Simulation summary

GFN1-xTB (tight binding) run on ordered Si0.5Sn0.5 (Fmmm, #69), -1.2% biaxial strain in the (010) plane (remark: doubtful: it relaxed to a cell whose proportions differ from the given one's by over 8%) finished: volume per atom = 28 Å^3/atom